Simulation summary

normal spinel magnesium orthostannate, gap: HSE06, wavelength: 589, thickness: 500 | r²SCAN with independent particles and HSE06's gap, at 589 nm | refractive index at 589 nm (for photon energies below the direct gap) 1.86 | birefringence at 589 nm (if below the direct band gap) 0.000
Mg2SeS (Pnma), gap: HSE06, wavelength: 589, thickness: 500 | r²SCAN with independent particles and HSE06's gap, at 589 nm | refractive index at 589 nm (for photon energies below the direct gap) 2.11 | birefringence at 589 nm (if below the direct band gap) 0.022
MgBe2(PO4)2 (C2/c), gap: HSE06, wavelength: 589, thickness: 500 | r²SCAN with independent particles and HSE06's gap, at 589 nm | refractive index at 589 nm (for photon energies below the direct gap) 1.57 | birefringence at 589 nm (if below the direct band gap) 0.017
ThTiO4 (I41/a), gap: HSE06, wavelength: 589, thickness: 500 | r²SCAN with independent particles and HSE06's gap, at 589 nm | refractive index at 589 nm (for photon energies below the direct gap) 2.15 | birefringence at 589 nm (if below the direct band gap) 0.075
CuGa2O2(PO4) (C2/c), gap: HSE06, wavelength: 589, thickness: 500 | r²SCAN with independent particles and HSE06's gap, at 589 nm | refractive index at 589 nm (for photon energies below the direct gap) 1.55 | birefringence at 589 nm (if below the direct band gap) 0.113
ilmenite-type cadmium metastannate, gap: HSE06, wavelength: 589, thickness: 500 | r²SCAN with independent particles and HSE06's gap, at 589 nm | refractive index at 589 nm (for photon energies below the direct gap) 2.04 | birefringence at 589 nm (if below the direct band gap) 0.024
CoZr4(AsO4)6 (R-3), gap: HSE06, wavelength: 589, thickness: 500 | r²SCAN+U with independent particles and HSE06's gap, at 589 nm | refractive index at 589 nm (for photon energies below the direct gap) 1.75 | birefringence at 589 nm (if below the direct band gap) 0.003
AuRhS2 (gold rhodium sulfide) (R-3m), gap: HSE06, wavelength: 589, thickness: 500 | r²SCAN+rVV10 with independent particles and HSE06's gap, at 589 nm | refractive index at 589 nm (for photon energies below the direct gap) 3.86 | birefringence at 589 nm (if below the direct band gap) 0.526
LiSiB6 (Cmce), gap: HSE06, wavelength: 589, thickness: 500 | r²SCAN with independent particles and HSE06's gap, at 589 nm | refractive index at 589 nm (for photon energies below the direct gap) 2.95 | birefringence at 589 nm (if below the direct band gap) 0.056